BaSr$_3$O$_3$ (space group No. 44), (001) in-plane biaxial strain of +1%, no out-of-plane cell relaxation by MACE-MPA-0 (machine-learned potential) → energy relative to the unstrained cell 1.163 meV/atom, mean in-plane stress, positive in tension 0.630 GPa
Pd$_4$Ag (space group No. 166), under uniaxial strain of -1% in the [11$\bar{2}$0] direction by PET-OMAD-S (machine-learned potential) → energy relative to the unstrained cell 0.595 meV/atom, uniaxial stress, positive in tension -1.330 GPa
NaLi2AcP2 (space group P-3m1), +1.6% uniaxial strain along [0001] by PET-OMat-S (machine-learned potential) → energy relative to the unstrained cell 1.192 meV/atom, uniaxial stress, positive in tension 1.155 GPa
Hf$_2$Zr$_2$CN$_3$ (space group No. 156), (0001) plane strained biaxially by -1.5% by MACE-MPA-0 (machine-learned potential) → energy relative to the unstrained cell 9.980 meV/atom, mean in-plane stress, positive in tension -8.850 GPa
Ti$_5$C$_4$N (space group No. 71), (010) plane strained biaxially by +2.25% by GFN1-xTB (tight binding) → energy relative to the unstrained cell 14.09 meV/atom, mean in-plane stress, positive in tension 9.568 GPa
PtNi$_7$ (space group No. 187), +1.5% [11$\bar{2}$0] uniaxial strain, lateral dimensions fixed by MEAM (force field) → energy relative to the unstrained cell 2.384 meV/atom, uniaxial stress, positive in tension 4.289 GPa
keatite (SiO2) (space group P43212), -4.5% uniaxial strain along [110] by Vashishta (force field) → energy relative to the unstrained cell 3.796 meV/atom, uniaxial stress, positive in tension -1.888 GPa
CdO (cadmium monoxide) (space group No. 225), under uniaxial strain of +2.25% in the [001] direction by PBEsol → energy relative to the unstrained cell 2.529 meV/atom, uniaxial stress, positive in tension 2.898 GPa
Co$_2$Ag$_3$Cu$_3$ (space group No. 38), +1.5% shear deformation between [010] and [001] by MACE-MPA-0 (machine-learned potential) → energy relative to the unstrained cell 0.634 meV/atom, shear stress 0.959 GPa
K2BaIrO4 (space group I-4m2), +2% biaxial strain in the (001) plane by MACE-MPA-0 (machine-learned potential) → energy relative to the unstrained cell 5.819 meV/atom, mean in-plane stress, positive in tension 2.467 GPa
Sn$_4$SO$_7$ (space group No. 146), +4.5% shear deformation between [0001] and [1$\bar{1}$00] by r2SCAN → energy relative to the unstrained cell 6.605 meV/atom, shear stress 3.867 GPa
RuGa2 (space group Fddd), -0.5% biaxial strain in the (001) plane by PBEsol → energy relative to the unstrained cell 0.825 meV/atom, mean in-plane stress, positive in tension -1.613 GPa